amorphous HfO2 with 6.7 OH per nm², reaction C2H6ClOSi* + H* → C2H7ClOSi at a full inhibitor layer of dichlorodimethylsilane (bound by SiMe2Cl2 + H* → SiC2H6Cl* + HCl; 3.3 per nm²), 1.19 nm² cell | transition-state theory on optB88-vdW//r2SCAN+rVV10 (remark: r2SCAN+rVV10 missed its lab check on layers' densities and losses; one patch of a glass that a learned potential made; the saddle may be that of another motion) | forward Arrhenius activation energy at 250 °C: 0.58 eV | base-10 logarithm of the forward rate constant in s⁻¹ at 250 °C: 8.3 | log10 of the reverse rate constant in s⁻¹ at 250 °C: 11.4
clean TiN(100) surface, reaction Ru(cymene)(chd) → Ru(cymene)* + chd* (Ru(cymene)(chd) = (1,3-cyclohexadiene)(p-cymene)ruthenium) at a full inhibitor layer of bis(dimethylamino)dimethylsilane (bound by SiMe2(NMe2)2 → SiC4H12N* + C2H6N*; 1.1 per nm²), A = 1.78 nm², P = 10 Pa | transition-state theory on optB88-vdW//r2SCAN+rVV10 (remark: not checked against measurements; a by-product's leaving isn't counted; a spectator ligand has slipped on or left its metal; an unconfirmed saddle; other bonds change too; the product can fall back, so it assumes a further step that takes 1 s; with estimated vibrations) | log10 of the site-normalised net rate (s⁻¹) at 150 °C, parallel reactions not considered: -17.2 | log10 of the site-normalised net rate (s⁻¹) at 250 °C, parallel reactions not considered: -14.4 | log10 of the site-normalised net rate (s⁻¹) at 350 °C, parallel reactions not considered: -13.3
α-cristobalite SiO₂(101) at a coverage of 4.9 Cl nm⁻², reaction RuCp2 → Ru(C5H5)* + C5H5* (opening one of the surface's Si-O bonds; RuCp2 = bis(cyclopentadienyl)ruthenium), A = 1.63 nm², P = 10 Pa | transition-state theory on r2SCAN+rVV10 (remark: this method missed its lab check on sticking probabilities; other bonds change too; with estimated vibrations) | log10 of the pre-exponential factor for the reaction from the adsorbed state in s⁻¹ at 250 °C: 11.6 | log10 of the surface reaction rate constant relative to the adsorbed state, k in s⁻¹, T = 250 °C: -44.9